DFT results

At the PBEsol on HSE06 geometries level, interstitial H (charge -1; 0.4 Å into the amorphous SiO2 from the interface; nearest its centre are H at 0.0 Å, Si at 1.6 Å and Zr at 2.1 Å) in a stack of o-Hf0.5Zr0.5O2(100) on a-SiO2 (remark: atoms' shifts narrowly missed their lab check; one small model of the interface; the alloy is an ordered stand-in) shows an initial-state contribution to the defect-induced Si 2p binding-energy shift of an atom 1.6 Å from the defect's center of -0.43 eV and an initial-state contribution to the defect-induced Zr 3d binding-energy shift of an atom 2.1 Å from the defect's center of -0.34 eV.
According to PBEsol ΔSCF on r2SCAN+rVV10 geometries, a surface O atom (bonded to 3 La, and to Al of the adsorbate; 0.3 Å below the adsorbate-free surface's top heavy atom) beside the adsorbed product of the step O-H* + AlMe3 → O-AlMe2* + CH4 on hexagonal La2O3(0001) hydroxylated to 10.0 OH groups/nm² (coverage 0.83 per nm²) (remark: its lab check passed, but had no case like this; one of several forms of this termination; the surface is metastable, as it has a lower form; the product may have lower forms; a little less sure, as it converged slowly) has an E_B(O 1s) (adsorbate-free surface E_vac = 0, calibrated to one experimental line) of 532.74 eV.